Calculated properties

Within HSE, the point defect Mn_In in monoclinic strontium indium oxide Sr2In2O5 (C2/m, No. 12) (remark: further charges may be stable) is found to have a double donor level (+1/+2) above E_v of 0.30 eV, a double donor level (+1/+2) below E_c of 2.73 eV, a donor level (0/+1) above E_v of 1.17 eV and a donor level (0/+1) below E_c of 1.86 eV.
A Ca_Hf-Li_i pair in m-hafnium oxide was studied in r²SCAN (remark: at or just beyond a band edge in HSE06), where its double acceptor level (-2/-1) above E_v equals 4.90 eV.
The point defect Sn_i in orthorhombic silver tin selenide Ag2SnSe3 (Imm2, No. 44) was studied in r2SCAN+rVV10 with HSE06 band edges (remark: further charges may be stable), where its donor level (0/+1) above E_v equals 0.05 eV and its donor level (0/+1) below E_c equals 0.06 eV.
The point defect Ge_Mg in tetragonal MgGeP2 (magnesium germanium phosphide) (I-42d, No. 122) was studied in DD-RSH-CAM, where its double donor level (+1/+2) above E_v equals 1.20 eV, its double donor level (+1/+2) below E_c equals 1.03 eV, its donor level (0/+1) above E_v equals 1.45 eV and its donor level (0/+1) below E_c equals 0.78 eV.
A La_Hf-Y_Zr pair in monoclinic ordered Hf0.5Zr0.5O2 (Pc, No. 7) (an ordered alloy) was studied in PBE0 (remark: the host may rearrange around La_Hf–Y_Zr(+1)), where its donor level (0/+1) above E_v equals 0.95 eV.
Within r2SCAN+rVV10 with HSE06 band edges, the point defect Li_Mg in cubic ordered Mg0.75Zn0.25Se (P-43m, No. 215) (remark: further charges may be stable) is found to have an acceptor level (-1/0) above E_v of 0.89 eV and an acceptor level (-1/0) below E_c of 2.36 eV.
The point defect S_Zn in orthorhombic zinc beryllium sulfide ZnBe2S3 (Fdd2, No. 43) was studied in r2SCAN with HSE06 band edges, where its double donor level (+1/+2) above E_v equals 0.30 eV, its double donor level (+1/+2) below E_c equals 3.80 eV, its donor level (0/+1) above E_v equals 1.00 eV, its donor level (0/+1) below E_c equals 3.10 eV, its acceptor level (-1/0) above E_v equals 2.32 eV and its acceptor level (-1/0) below E_c equals 1.78 eV.
Within r2SCAN with HSE06 band edges, the point defect V_O in YAG (YAG) (remark: further charges may be stable) is found to have a double donor level (+1/+2) above E_v of 3.55 eV, a double donor level (+1/+2) below E_c of 2.70 eV, a donor level (0/+1) above E_v of 3.99 eV and a donor level (0/+1) below E_c of 2.26 eV.